When the (110) surface of CaGeN$_{2}$ (I-42d) (7.7 Å film) is calculated with DFT (PBEsol), the specific surface energy is 1.41 J m-2. We ran PET-OMAD-S (machine-learned potential) on the (110) surface of Pb$_{3}$S$_{2}$Se (I4/mmm) (9.0 Å film) and found that its specific surface energy is 0.29 J m-2. We ran PET-OMAD-S (machine-learned potential) on the (100) surface of orthorhombic copper germanium selenide (Imm2) (8.0 Å film) and found that its specific surface energy is 0.33 J m-2. When the (111) surface of cubic dimagnesium stannide (11.7 Å film) is calculated with PET-OMat-S (machine-learned potential), the specific surface energy is 0.43 J m-2. When the (110) surface of Ba$_{2}$AgSb (barium silver antimonide) (Fm-3m) (11.6 Å film) is calculated with PET-OMAD-S (machine-learned potential), the specific surface energy is 0.42 J m-2. We ran PET-OMAD-S (machine-learned potential) on the (110) surface of ZrPtSi (zirconium platinum silicide) (F-43m) (6.4 Å film) and found that its specific surface energy is 2.06 J m-2. When the (100) surface of tetragonal strontium titanium oxide (I4/mcm) (11.1 Å film) is calculated with DFT (PBE), the specific surface energy is 0.87 J m-2. We ran PET-OMAD-S (machine-learned potential) on the (11-20) surface of MoRuN$_{2}$ (molybdenum ruthenium nitride) (P6$_{3}$/mmc) (4.3 Å film) and found that its specific surface energy is 2.19 J m-2.